DFT results

formula	case	functional	remark	result
bare (110) face of RuAl	surface Ru atom (bonded to H, 6 Al and 4 Ru, and to 2 C of the adsorbate; 0.2 Å above the adsorbate-free surface's top heavy atom) beside reacted ZnEt2 (split into C2H5Zn (on Ru) and C2H5 (on Ru)), adsorption density 1.00 nm⁻²	r²SCAN on r²SCAN+rVV10 geometries	other products may be lower	initial-state Bader charge of Ru (no core hole) -1.33 e; final-state partial charge on Ru from Bader analysis, including the charge of the core hole -1.23 e
Ru(0001), with a quarter layer of O in hcp hollows (2×2)	surface Ru atom (bonded to 9 Ru, and to Cl of the adsorbate; 1.2 Å below the adsorbate-free surface's top heavy atom; one of 4 alike) beside reacted Si2Cl6 (split into Cl4Si2 (on O and Ru) and 2 × Cl (on Ru)), coverage 0.99 per nm²	r²SCAN on r²SCAN+rVV10 geometries	other products may be lower	initial-state Bader charge of Ru (no core hole) 0.11 e; final-state partial charge on Ru from Bader analysis, including the charge of the core hole -0.18 e; spread of initial-state Ru 3d5/2 binding-energy shifts over like sites (maximum minus minimum) 0.27 eV